Computed values

* SnZrPb2O6 (space group Amm2), external pressure of 9 GPa: PBE0@PBE calculated smallest direct gap 4.674 eV
* Cd2ZnCaF8 (space group Immm): PBEsol calculated smallest direct gap 3.703 eV
* Ni3Zr3Sb4 (space group I-43d), external pressure of 2.5 GPa: r²SCAN calculated smallest direct gap 0.799 eV
* ZnSnMg2O4 (space group I4mm), external pressure of 6 GPa: PBE calculated smallest direct gap 2.455 eV
* ordered GeS0.125Se0.875 (space group Cm), under uniaxial strain of -0.75% in the [010] direction: HSE06@PBE calculated smallest direct gap 1.464 eV
* ZnLiF3 (space group Pm-3m): HSE06@PBE calculated smallest direct gap 3.273 eV
* Sr6GeN2S (space group P4/mmm): PBE (remark: doubtful: the gap is so narrow that the bands may be crossed or inverted) calculated smallest direct gap 0.104 eV
* CdSc2O4 (space group Fd-3m): PBE calculated smallest direct gap 2.902 eV